Computed values

According to rVV10, TiVBr6 [P-31m] (on the lattice of HfVBr6) has a maximum zone-centre phonon frequency ω_max of the modelled cell of 278.4 cm-1 and a maximum spin magnetic moment on a single atom of 2.216 Bohr magnetons.
At the PET-MAD-S 1.6 (machine-learned potential) level, LaSnSbO6 [P312] (remark: without LO-TO splitting) shows a highest optical phonon frequency at Γ of 658 cm-1.
At the PET-MAD-S 1.6 (machine-learned potential) level, RbTlPb2Cl6 [R3] shows a compression modulus of 20 GPa.
According to r²SCAN, Sc2InAlN4 [Cmmm] has an average volume per atom of 11.0 Å3/atom.